DFT results

According to RPBE, As diffusion along the Σ11 (113)[1$\bar{1}$0] symmetric tilt grain boundary in fcc Rh (remark: the same calculation in r2SCAN missed its lab check) has an energy of substitutional As relative to the lowest-energy As configuration there of 0.00 eV, a relative energy of the substitutional As–vacancy pair on Rh sites, referenced to the most stable As state there of 1.09 eV and an energy penalty for As as an interstitial or interstitialcy relative to its most stable state there of 1.51 eV.